- Zr2HfN [Immm]: GGA-PBEsol Poisson's ratio (Hill average) 0.334, longitudinal speed of sound in a polycrystal 4.978 km/s, transverse speed of sound in a polycrystal 2.487 km/s, elastic Debye temperature 319.2 K
- Zr3As4 [I-43d]: PET-OMAD-S (machine-learned potential) Poisson's ratio (Hill average) 0.287, longitudinal speed of sound in a polycrystal 5.302 km/s, transverse speed of sound in a polycrystal 2.900 km/s, elastic Debye temperature 361.4 K
- AgPtMo2 [Pmm2, no. 25]: GGA-PBEsol Poisson's ratio (Hill average) 0.323, longitudinal speed of sound in a polycrystal 5.339 km/s, transverse speed of sound in a polycrystal 2.728 km/s, elastic Debye temperature 367.0 K
- RbPN2 [Fd-3m]: GAM Poisson's ratio (Hill average) 0.223, longitudinal speed of sound in a polycrystal 8.633 km/s, transverse speed of sound in a polycrystal 5.152 km/s, elastic Debye temperature 717.2 K
- NbAl3 [R-3m]: PET-OMAD-S (machine-learned potential) Poisson's ratio (Hill average) 0.333, longitudinal speed of sound in a polycrystal 6.018 km/s, transverse speed of sound in a polycrystal 3.014 km/s, elastic Debye temperature 403.4 K
- K2CdZnF6 [Fm-3m]: GGA-PBEsol Poisson's ratio (Hill average) 0.335, longitudinal speed of sound in a polycrystal 5.066 km/s, transverse speed of sound in a polycrystal 2.522 km/s, elastic Debye temperature 341.9 K
- W2CoRh [Pmm2]: GGA-PBEsol Poisson's ratio (Hill average) 0.301, longitudinal speed of sound in a polycrystal 5.582 km/s, transverse speed of sound in a polycrystal 2.980 km/s, elastic Debye temperature 414.7 K
- NiTa3 [Pm-3n, no. 223]: GGA-PBEsol Poisson's ratio (Hill average) 0.296, longitudinal speed of sound in a polycrystal 4.768 km/s, transverse speed of sound in a polycrystal 2.564 km/s, elastic Debye temperature 338.4 K